r2SCAN+rVV10 with HSE06 band edges gives a vacancy on the Y sublattice in Y4GeTe4 [C2/m] (Wyck. 4i, x/a = 0.41, y/b = 0, z/c = 0.09) (remark: further charges may be stable) a (+1/-2) thermodynamic transition level above the valence band edge of 0.13 eV and a (+1/-2) thermodynamic transition level below the conduction band edge of 0.04 eV.